| Compound | Symmetry | System | Functional | Remark | Result |
|---|---|---|---|---|---|
| alpha-quartz SiO2 | P3221 | interstitial F, in its lowest form at each charge | HSE06 | the supercell may bias an open shell's anisotropy; not checked against measurements | P<sub>min</sub> (q = 0), lowest principal value of the elastic dipole tensor P<sub>ij</sub> (P > 0 for expansion) 2.1 eV; second-largest principal component of the elastic dipole tensor for charge state 0 (positive if the defect expands the lattice) 4.9 eV; largest principal value of the elastic dipole tensor in charge state 0 (positive for lattice expansion) 8.9 eV |
| MoOI<sub>2</sub>* on Si-terminated t-MoSi<sub>2</sub>(112) | - | - | RPBE//rev-vdW-DF2 | the same calculation in rev-vdW-DF2 missed its lab check; some starts fell apart, so it may be short-lived | binding energy to the surface (negative if bound) -2.96 eV; E<sub>form</sub> using solid Mo and HI, H<sub>2</sub>O and H<sub>2</sub> gases as references -2.53 eV |
| low-density amorphous InGaZnO<sub>4</sub> (5.53 g/cm³) | - | O atom (bonded to 3 In; to 3 In and 1 Zn without the defect; 2.70 Å from the defect) at an O vacancy (charge +2; the missing O was bonded to 3 In and 1 Zn; nearest metals In at 2.2 Å, In at 2.4 Å, In at 2.8 Å, In at 3.3 Å and Zn at 3.5 Å) | LAK on r2SCAN geometries | such values missed their lab check; a learned potential made the glass; includes a lasting rearrangement of the glass | ¹⁷O QCC (C_Q) 5.03 MHz |
| aqueous cleavage of the Sn-O bond of Sn(CH3)(OH)2-OSn(OH)2CH3 (a cluster model of a tin-oxo resist) by acetic acid | - | +3 explicit H₂O, c(etchant) = 1 mol/L, metal first coordinates the entering group, alternative to the most favorable path found | r2SCAN-D4/SMD//B3LYP-D4 | this method missed its lab check; rough, as a constrained structure stands in for a saddle; the metal has fewer neighbors than in many solids, so may react far more easily than its film; the metal may hold too few waters; ωB97M-V's barriers on metals are below measured ones; forms with a further bridge, which can be much lower, were left out | activation free energy at 25 °C (largest rise from the reactants or any earlier minimum) 38.2 kJ mol⁻¹ |
| gas-phase reaction TeBr2 + H2O → TeBr(OH) + HBr | - | - | transition-state theory on CCSD(T)//PBE0-D3(BJ) | not checked against measurements; the barrier from the reactants' complex may be much higher | decadic logarithm of the rate per molecule (s⁻¹) at T = 200 °C with 100 Pa of the co-reactant -5.8; decadic logarithm of the rate per molecule (s⁻¹) at T = 300 °C with 100 Pa of the co-reactant -4.4; decadic logarithm of the rate per molecule (s⁻¹) at T = 400 °C with 100 Pa of the co-reactant -3.3 |
| β-Si<sub>3</sub>N<sub>4</sub> | - | P–vacancy defect pair (PSi–VN), charge -1, spin 1/2, on the N site with 3 Si at a mean 1.74 Å, about C1 symmetry, nucleus: Si with 4 N at 1.71 to 1.74 Å, 3.03 Å from the atom with the most spin | DD-PBE0 on HSE06 geometries | this charge is never the stable one | local spin population from Voronoi analysis 0.011 electrons |
| B in place of one Al atom 4.0 Å below the Al-terminated Al3Ti(110) surface | - | - | r2SCAN+rVV10 on rescaled rev-vdW-DF2 geometries | the same calculation in rev-vdW-DF2 missed its lab check on pure metals | substitution energy of B for Al (B referenced to gas-phase BH<sub>3</sub> minus 3/2 H<sub>2</sub>, Al to solid Al) 0.51 eV |
| (0001) surface of fluorinated α-Al<sub>2</sub>O<sub>3</sub>, 15.3 F atoms/nm² | - | reaction Al* + 3 F* + 3 Si(CH3)3(OCH3)(g) → Al vacancy + Al(OCH3)3(g) + 3 SiF(CH3)3(g) at a top Al atom (originally bonded to 3 O and 3 F), periodic surface cell, 1.37 nm² in area | rev-vdW-DF2//r2SCAN+rVV10 | r2SCAN+rVV10 missed its lab check on which materials etch | energy change of the overall reaction per etched atom 3.98 eV |
| NaTaO<sub>3</sub> in its perovskite form | - | film orientation (001), biaxial strain -2%, space group Pnma (No. 62), pseudocubic frame with a ≤ b, single domain, temperature 0 K, constant strain | LDA | the same calculation in r2SCAN+rVV10 missed its lab check; a very soft mode makes the permittivity uncertain normal to the film; functionals disagree over twofold along one direction; the soft mode is very sensitive to the pseudopotentials | mean static relative permittivity 179; static ε<sub>r</sub> perpendicular to the film surface 408; static dielectric constant ε<sub>0</sub> in the a direction 64.9; static ε<sub>r</sub> along b 64.9; zero-frequency relative permittivity for E ∥ c 408 |
| gas-phase dissociation Se(NH2)(OiPr)⁻ → Se(NH2)⁻ + OiPr | - | - | ωB97M-V//ωB97X-D3(BJ) | not checked against measurements | ΔE<sub>diss</sub>(0 K) 1.23 eV |
| Si(100)-(2×1) surface made up of H–Si–Si–NH<sub>2</sub> dimers with all NH<sub>2</sub> groups on one side of the row | - | band of the N-H stretch of weakly hydrogen-bonded NH bonded to Mo and Si (one mode per cell) at the reacting site after the step N-H* + MoO2Cl2 → N-MoO2Cl* + HCl, computational cell 1.2 nm² in area | PBEsol | the product may have lower forms | average length of the stretching bonds 1.062 Å |
| bare W(110) surface | - | reaction [C4H7O]* + Hf(NEtMe)4 → NEtMe* + [C4H7O]Hf(NEtMe)3* (Hf(NEtMe)4 = tetrakis(ethylmethylamido)hafnium) at a full inhibitor layer of butanal (bound by butanal → C4H7O* + ½ H2; 4.0 per nm²), less one molecule per cell,, 1.48 nm² of surface per supercell | r2SCAN+rVV10 | not checked against measurements | reaction energy from the separated reactants to the adsorbed products -0.24 eV |
| fourth transition state in the aqueous cleavage of the Si-O bond of SiF3-OB(OH)3⁻ (a cluster model of borosilicate glass) by water (helped by H3PO4) | - | 3 further explicit waters, etchant at 1 mol/L, associative path; at this point: Si-O forms | ωB97M-V/SMD//B3LYP-D4 | - | Si-O WBO (bond to leaving group) 0.47; IAO charge on the central Si atom 2.01 e; leaving-oxygen IAO charge -0.74 e; bond order (Wiberg) of the nascent Si–O bond 0.06 |
| gas-phase reaction VEt4 + NH3 → VEt3(NH2) + C2H6 | - | - | ωB97M(2)//PBE0-D3(BJ) | not checked against measurements | 298 K reaction enthalpy -114.5 kJ mol⁻¹ |
| B interstitial located at the Sigma 11 (113)[1-10] symmetric tilt boundary in fluorite NiSi<sub>2</sub> | - | one segregated atom for every 0.72 nm² of boundary | PBEsol | not checked against measurements | segregation energy of the most favorable segregation site, with respect to an interstitial site in bulk NiSi<sub>2</sub> (negative for binding) -2.98 eV |
| an isolated pair of neutral Rb and Tl atoms | - | lowest electronic state found, relative to the separate atoms | scalar-relativistic ωB97M-V | not checked against measurements; lacks spin-orbit coupling, which matters here | two-body interaction energy at 1.1 Å separation 175.5 eV; two-body interaction energy at 1.2 Å separation 117.1 eV; two-body interaction energy at 1.3 Å separation 79.65 eV; two-body interaction energy at 1.4 Å separation 55.00 eV; two-body interaction energy at 1.5 Å separation 38.44 eV; two-body interaction energy at 1.6 Å separation 27.12 eV |